r2SCAN with HSE06 band edges + a polaron self-interaction correction gives Gd(Hf) in ordered Hf₀.₅Zr₀.₅O₂ in P2₁ (an ordered alloy) (remark: a charge may not be stable; this method missed its lab check on levels) a zero phonon line (electron capture at charge 0) of 4.93 eV, a relaxation energy (electron capture at charge 0) of 1.08 eV, a mean phonon energy (electron capture at charge 0) of 54 meV, a lower bound on the Huang Rhys factor (electron capture at charge 0) of 20.2, a classical barrier to nonradiative capture (electron capture at charge 0) of 3.41 eV and an emission width at 300 K (electron capture at charge 0) of 0.64 eV. r2SCAN+rVV10 predicts that a C atom (in CH6AlN2; bonded to 3 H and Al) of the adsorbed product of the step O-AlMe2* + N2H4 → O-AlMe(NHNH2)* + CH4 (earlier: AlMe3 monomer binds at O-H and loses Me as CH4) on (101) surface of α-cristobalite SiO₂ with a single-silanol density of 4.9 nm⁻² (coverage 0.61 per nm²) (remark: the product may have lower forms) has a bond length C-H of 1.09 Å, a bond length C-Al of 1.94 Å and a height above the adsorbate-free surface's top heavy atom of 2.4 Å. r2SCAN + T-matrix and Boltzmann transport gives Se(O) in rutile SnO₂ (neutral, Se relaxed off the site, 1e20 defects/cm³, 300 K, relaxation-time approximation) (remark: this method missed its lab check) a phonon frequency (below which 50% of the heat is carried) of 2.5 THz and a phonon mean free path (below which 50% of the heat is carried) of 73 nm. harmonic transition-state theory on r2SCAN+rVV10//rev-vdW-DF2 gives the reaction Ir(MeCp)(chd)* + O* → Ir(cyclo[CH2CHCHCHCHCH])(MeCp)* + OH* on Ir(211) precovered with 7.7 O per nm² (1.82 nm² cell, chd: 1,3-cyclohexadiene) (remark: the same calculation in rev-vdW-DF2 missed its lab check on clean surfaces' barriers; an adsorbate's ring lies on the surface, and has nearly left its metal; an adsorbed state may be short-lived; the barrier may be far too high, as the path may not begin at the reactant's lowest pose; may be too fast, as any rise to the separated fragments isn't counted) a log10 of the forward rate constant in s⁻¹ (200 °C, per site at unit coverages) of 0.9, a log10 of the forward rate constant in s⁻¹ (300 °C, per site at unit coverages) of 2.7 and a log10 of the forward rate constant in s⁻¹ (400 °C, per site at unit coverages) of 4.0.